First-principles data

compound; space group; system; method; result
GaTi; I4_1/amd; -; DFT (LDA); DOS within ~0.2 eV of E_F 0.772 states/eV per atom
Ir4NiRh4; -; (110) surface slab, about 11 Å thick (on the ordered crystal's own axes), with Pt for the outermost Ir; DFT-r2SCAN; DOS within ~0.2 eV of E_F 1.280 states/eV per atom
Cu4ScZr3(110); P4/mmm; 9.1 Å film; DFT-HSE06; DOS within ~0.2 eV of E_F 0.650 states/eV per atom
Ag2Co3Cu2; I4mm; -; BLYP; "DOS within ~0.2 eV of E_F 0.871 states/eV per atom; spin polarization P close to the Fermi level -66.27 %; maximum spin magnetic moment on a single atom 1.590 μB"
As2LaZn; -; (100) surface slab, about 8 Å thick (on the ordered crystal's own axes); mBEEF; DOS within ~0.2 eV of E_F 0.191 states/eV per atom
Y3Fe2B2N3; I4/mmm; (100) surface, 3.4 Å film; optB86b-vdW+SOC; "DOS within ~0.2 eV of E_F 0.551 states/eV per atom; maximum spin magnetic moment on a single atom 2.029 μB; maximum magnitude of the site-projected orbital moment 0.049 μB"
Rh2Ru; P-3m1; -; optB86b-vdW; "DOS within ~0.2 eV of E_F 1.102 states/eV per atom; ⟨v_F⟩ 5.346 10⁵ m/s"
N5Ti2V2Zr(110); I4/mmm; 6.4 Å film; DFT-PBEsol; "DOS within ~0.2 eV of E_F 0.557 states/eV per atom; maximum spin magnetic moment on a single atom 0.640 μB"
Nb2VW(110); Fm-3m; 9.0 Å film; HSE12s+SOC; DOS within ~0.2 eV of E_F 0.910 states/eV per atom
AlMnSi(001); P4/nmm; 5.7 Å film; DFT (LDA); "DOS within ~0.2 eV of E_F 0.896 states/eV per atom; spin polarization P close to the Fermi level -39.08 %; maximum spin magnetic moment on a single atom 1.472 μB"
Co3Ru2(110); Immm; 8.4 Å film; DFT-r2SCAN; "DOS within ~0.2 eV of E_F 0.758 states/eV per atom; spin polarization P close to the Fermi level -26.02 %; maximum spin magnetic moment on a single atom 2.028 μB"
Co3Nb2Sn; -; (10-10) surface slab, about 9 Å thick (on the ordered crystal's own axes), with Pt for the outermost Co; BEEF-vdW; DOS within ~0.2 eV of E_F 1.305 states/eV per atom